DFT results

Mg2Sc3Ag (P4/mmm), Li substituting for Ag, 11.1% Li by HSE -> density of states within about 0.4 eV of the Fermi level 0.679 states/eV per atom
V3Mn4Si (No. 166), vanadium-site W (8-fold site), site fraction 1/12 by r²SCAN (remark: doubtful) -> density of states within about 0.4 eV of the Fermi level 0.398 states/eV per atom, spin polarisation near the Fermi level -71.12 %, net spin moment of the cell 3.443 μB, largest spin moment on one atom 1.302 μB
Pd2Te3 (No. 166) by MGGAC -> density of states within about 0.4 eV of the Fermi level 0.531 states/eV per atom
Ti4AlSiC2 (No. 187), neutral C interstitial, supercell size: 32 atoms by HSE -> density of states within about 0.4 eV of the Fermi level 0.335 states/eV per atom
Mg5Rh6Sn (C2/m), neutral Rh vacancy (next to 6 Mg and 2 Sn), 36-atom cell by r²SCAN -> density of states within about 0.4 eV of the Fermi level 0.420 states/eV per atom
NbBSe (No. 166) by LAK (remark: doubtful) -> density of states within about 0.4 eV of the Fermi level 0.172 states/eV per atom
Sr2TaNb4O9 (No. 123) by HSE -> density of states within about 0.4 eV of the Fermi level 0.121 states/eV per atom
NiAu3 (No. 123), neutral Au vacancy defect (13-fold site), supercell size: 32 atoms by r²SCAN (remark: doubtful: the average over energy may be far from the value at the Fermi level itself, and can even change the other way) -> density of states within about 0.4 eV of the Fermi level 0.995 states/eV per atom
V5Mo3 (No. 123), Mo-site Nb (site 2 of 2), site fraction 1/12 by r²SCAN -> density of states within about 0.4 eV of the Fermi level 1.132 states/eV per atom
BaCaZnIn (F-43m), neutral H interstitial, 32-atom cell by optB88-vdW -> density of states within about 0.4 eV of the Fermi level 0.699 states/eV per atom
MgPd3P (No. 2), neutral P-on-Pd antisite (site 1 of 3), supercell size: 30 atoms by r²SCAN -> density of states within about 0.4 eV of the Fermi level 0.373 states/eV per atom
ScHf2Co4Si4 (No. 12), Hf-site Zr, site fraction 1/6 by r²SCAN+SOC -> density of states within about 0.4 eV of the Fermi level 0.601 states/eV per atom